DFT results

Calculations on KLiSn (space group I4/mmm) with Eliashberg theory (on r²SCAN's linear response, with PBEsol's spin-orbit correction) yield a Sommerfeld coefficient γ (r2SCAN, SOC-corrected where applicable) of 1.85 mJ/(mol K²), a superconducting transition temperature from anisotropic Eliashberg theory in r2SCAN, including any correction for spin-orbit coupling of 0.0 K, an EPC constant λ of 0.16, an isotropic Eliashberg T_c (r2SCAN, SOC-corrected where applicable) of 0.0 K, a λ × mean-squared phonon energy from r2SCAN (SOC correction included, if any) of 52 meV² and a logarithmic average phonon frequency ω_log in r2SCAN, including any spin-orbit correction of 11.4 meV.

Calculations on PrAg₂Si₂ (space group I4/mmm) with r²SCAN with the coupling to phonons yield a Sommerfeld coefficient γ (r2SCAN, SOC-corrected where applicable) of 3.48 mJ/(mol K²).

Calculations on ScHf₃N₄ (space group Pm3̄m) with Eliashberg theory (on r²SCAN's linear response, with PBEsol's spin-orbit correction) yield a Sommerfeld coefficient γ (r2SCAN, SOC-corrected where applicable) of 8.27 mJ/(mol K²), a superconducting transition temperature from anisotropic Eliashberg theory in r2SCAN, including any correction for spin-orbit coupling of 5.8 K, an EPC constant λ of 0.622, an isotropic Eliashberg T_c (r2SCAN, SOC-corrected where applicable) of 5.2 K, a superconducting gap variation across the Fermi surface (r2SCAN, SOC-corrected where applicable) of 65 % and a defect-free London length λ_L calculated with r2SCAN, including the spin-orbit correction if any of 31 nm.

Calculations on CaMg₄Au₂ (space group P4₂/mnm) with Eliashberg theory (on r²SCAN's linear response, with PBEsol's spin-orbit correction) yield a Sommerfeld coefficient γ (r2SCAN, SOC-corrected where applicable) of 8.13 mJ/(mol K²), a superconducting transition temperature from anisotropic Eliashberg theory in r2SCAN, including any correction for spin-orbit coupling of 0.0 K, an EPC constant λ of 0.31, a superconducting T_c within the isotropic approximation to Eliashberg theory of 0.0 K, a λ × mean-squared phonon energy from r2SCAN (SOC correction included, if any) of 87 meV² and a logarithmic average phonon frequency ω_log in r2SCAN, including any spin-orbit correction of 10.0 meV.

With r²SCAN with the coupling to phonons, we obtain for Sc₄TiN₅ (space group R3̄m) (spin-orbit: if heavy) a Sommerfeld coefficient γ (r2SCAN, SOC-corrected where applicable) of 5.00 mJ/(mol K²).

With Eliashberg theory (on r²SCAN's linear response, with PBEsol's spin-orbit correction), we obtain for Ta₅W (space group C2/m) a Sommerfeld coefficient γ (r2SCAN, SOC-corrected where applicable) of 25.44 mJ/(mol K²), a superconducting transition temperature from anisotropic Eliashberg theory in r2SCAN, including any correction for spin-orbit coupling of 4.3 K, an EPC constant λ of 0.72, a superconducting T_c within the isotropic approximation to Eliashberg theory of 4.1 K, a superconducting gap variation across the Fermi surface (r2SCAN, SOC-corrected where applicable) of 36 % and a London magnetic penetration depth of the defect-free crystal of 38 nm.

With r²SCAN with the coupling to phonons, we obtain for In3S4 (space group Fd-3m) a Sommerfeld coefficient γ (r2SCAN, SOC-corrected where applicable) of 12.93 mJ/(mol K²).

Calculations on Sc₄GaS₃ (space group P6₃/mmc) (spin-orbit: if heavy) with r²SCAN with the coupling to phonons yield a Sommerfeld coefficient γ (r2SCAN, SOC-corrected where applicable) of 15.65 mJ/(mol K²).